First-principles data

Task: estimate the rev-vdW-DF2//r²SCAN+rVV10 result for the reaction O-AlEt2* + H2O → O-AlEt(OH)* + C2H6 (co-reactant's ligand exchange; following O-H* + AlEt3 → O-AlEt2* + C2H6; the grafted Al is bonded to two O of the surface) on hydroxylated m-ZrO2(-111) (4.5 bridging OH nm⁻²) (1.33 nm² cell) (remark: r2SCAN+rVV10 missed its lab check on barriers; a higher saddle may lie on the way; a lower path may exist; the barrier may be largely the molecule's release from another site).
Answer: E_act (adsorbed reactants → TS) 1.61 eV and transition-state energy relative to the separated reactants 0.34 eV

Q: What does HSE06-D3(BJ)//r²SCAN+rVV10 give for the etch step (*Ge)GeBr3 + Br(g) → *Ge• + GeBr4(g) (Br• breaking the last Ge-Ge back bond; once the site has reacted with 2 HBr) on mono-H-terminated Ge(111), one H per top-layer Ge (1.25 nm² cell) (remark: this method missed its lab check on barriers; a barrierless path may exist; its electronic state is in doubt; semilocal DFT tends to lower or remove radicals' barriers)?
A: The E(TS) − E(adsorbed state) is 0.69 eV, the backward barrier from the adsorbed product state is 2.16 eV and the overall energy barrier, desorption included (largest energy rise from any state to any later state) is 0.69 eV.

Task: estimate the HSE06-D3(BJ)//r²SCAN+rVV10 result for the reaction Ge-O-H* + ZrCl4 → Ge-O-ZrCl3* + HCl (next cycle's ligand exchange; following O-H* + GeCl4 → O-GeCl3* + HCl and then O-GeCl3* + H2O → O-GeCl2(OH)* + HCl and then O-GeCl2(OH)* + H2O → O-GeCl(OH)2* + HCl and then O-GeCl(OH)2* + H2O → O-Ge(OH)3* + HCl; the grafted Ge is bonded to one O of the surface) on low-cristobalite SiO2(101) carrying 4.9 single (Q³) SiOH groups per 100 Å² (1.63 nm² cell) (remark: r2SCAN+rVV10 missed its lab check on barriers; a lower path may exist).
Answer: E_act (adsorbed reactants → TS) 1.05 eV, transition-state energy relative to the separated reactants -0.54 eV, backward activation energy from the adsorbed product complex 0.27 eV and overall activation energy (maximum energy increase from any state to any later state, including desorption) 1.23 eV

Q: What does RPBE//r²SCAN+rVV10 give for the reaction O-H* + Ti(NMe2)4 → O-Ti(NMe2)3* + HNMe2 (first ligand exchange) on hydroxylated bixbyite Y2O3(111), with 3.1 bridging OH per nm² (1.94 nm² cell) (remark: r2SCAN+rVV10 missed its lab check on barriers; a higher saddle may lie on the way; other bonds change too)?
A: The barrier height referenced to the adsorbed state is 0.84 eV and the overall activation energy, largest rise from any state to a later one, with desorption included is 1.59 eV.

Task: estimate the rev-vdW-DF2//r²SCAN+rVV10 result for the etch step *SbH + HCl(g) → Cl (on 1 Ga) + *SbH-H (HCl splitting its H-Cl bond; once the site has reacted with 1 HCl) on GaSb(110) (clean surface) (1.58 nm² cell) (remark: not checked against measurements).
Answer: E_act (adsorbed reactants → TS) 0.69 eV, transition-state energy relative to the separated reactants 0.12 eV and activation energy of the reverse reaction 0.54 eV

Q: What does RPBE//r²SCAN+rVV10 give for the reaction O-H* + Si3H8 → O-SiH2(SiH3)* + SiH4 (first ligand exchange) on hydroxylated α-Al2O3(0001), with 15.3 bridging OH per nm² (1.37 nm² cell) (remark: r2SCAN+rVV10 missed its lab check on barriers)?
A: The E_act (adsorbed reactants → TS) is 1.94 eV, the transition-state energy relative to the separated reactants is 2.32 eV, the backward activation energy from the adsorbed product complex is 0.96 eV and the overall activation energy (maximum energy increase from any state to any later state, including desorption) is 2.32 eV.

Task: estimate the HSE06-D3(BJ)//r²SCAN+rVV10 result for the ligand transfer F* + TiCl4 → Cl* + TiFCl3, which hands Cl to a top Zr atom (originally bonded to 6 F; already with 2 Cl in place of as many F) on β-ZrF4(100) (1.54 nm² cell) (remark: r2SCAN+rVV10 missed its lab check on barriers; a higher saddle may lie on the way; other bonds change too; the barrier may be largely the molecule's release from another site; the saddle may be that of another motion).
Answer: E(TS) − E(adsorbed state) 0.39 eV, transition-state energy relative to the separated reactants -0.38 eV, reverse barrier from an intermediate 0.63 eV and overall energy barrier, desorption included (largest energy rise from any state to any later state) 1.15 eV

Task: estimate the r²SCAN+rVV10 result for the etch step F2(g) → 2 F (together on the site's own Si), with the surface's Ge-Si and Si-H parted, and Ge-H formed (the first reaction of F2 near the Si-Ge dimer bond of (*Ge)2(*GeH)SiH) on Si0.5Ge0.5(100)-(2×1), with one H on each dimer atom (near the site: one Ge atom starts bonded to H at 1.54, Si at 2.40, Si at 2.41, Si at 2.44 Å, 1.22 nm² cell) (remark: this method missed its lab check on barriers; another bond may react more easily; no saddle was found; one random arrangement of the alloy).
Answer: barrier height measured from the initial state of the reaction path 0.00 eV